Calculated properties

## NaCaYCl6 in No. 163
r2SCAN+rVV10 results
basal-plane hole effective mass: 7.8 m₀
effective hole mass along the crystallographic c axis: 1.1 m₀

## CuGe3As4 in No. 31
r2SCAN results
ρλ along the worst axis: 192 ×10⁻¹⁶ Ω m²

## Y5Rh2Bi in No. 140
r2SCAN results
formation energy: -0.77 eV atom⁻¹

## Mn4AlSiC2 in No. 187
r2SCAN results
2p-projected electron count per C site in the occupied bands: 3.3
normalized first moment of the occupied C 2p projected density of states about EF: -5.45 eV